{"compound": "HfRbFrF6", "space_group": "Cm, monoclinic", "system": "temperature: 300", "method": "PET-MAD, anharmonic (SCPH), static frequency at 300 K, on a structure that the potential relaxed and DFT didn't", "static frequency of the lowest optical mode at Γ at 300 K by SCPH in a learned potential [cm⁻¹]": 22}
{"compound": "AlCsCl4", "space_group": "Pnma, orthorhombic", "system": "temperature: 300", "method": "PET-MAD, anharmonic (SCPH), static frequency at 300 K (on a structure that the potential relaxed and DFT didn't)", "static frequency of the lowest optical mode at Γ at 300 K by SCPH in a learned potential [cm⁻¹]": 19}